According to RPBE//rev-vdW-DF2, the surface reaction SiH₄_ads → SiH₃_ads + H_ads on single-crystal Cu(111) (remark: the reactant is unbound in this method, so this means little) has an activation barrier from the adsorbed reactant of 0.04 eV. According to PBEsol, a free-standing 1.11 nm thick (110) film of Pt [Fm-3m] (8 atomic layers, 300 K, current along [001]) (remark: not checked against measurements) has a ballistic conductance per width (Fermi level shifted by -0.2 eV) of 23.6 G₀/nm, a ballistic conductance per width (Fermi level shifted by -0.1 eV) of 25.4 G₀/nm, a ballistic conductance per width (Fermi level shifted by +0.1 eV) of 20.3 G₀/nm and a ballistic conductance per width (Fermi level shifted by +0.2 eV) of 16.7 G₀/nm.